crystal  symmetry  system  functional  result
TaTiCo6  Pmm2  +1% biaxial strain parallel to (001)  PBEsol  electronic DOS in a window of about ±0.2 eV centered on the Fermi energy 1.183 states/eV per atom; spin polarisation of the electronic states near the Fermi level -47.48 %; maximum spin magnetic moment on a single atom 0.973 Bohr magnetons; energy relative to the unstrained structure 2.793 meV atom⁻¹; mean in-plane stress σ∥ (positive = tensile) 3.771 GPa
UAuGa  P6_3/mmc  -  PBEsol+SOC  electronic DOS in a window of about ±0.2 eV centered on the Fermi energy 1.522 states/eV per atom; maximum spin magnetic moment on a single atom 2.306 Bohr magnetons; largest magnitude of the atomic orbital moment μL 1.069 Bohr magnetons
Y2ZrO3  P-3m1  -  AM05  electronic DOS in a window of about ±0.2 eV centered on the Fermi energy 0.402 states/eV per atom
ZnGaSnSb3  Imm2  -  BEEF-vdW  electronic DOS in a window of about ±0.2 eV centered on the Fermi energy 0.072 states/eV per atom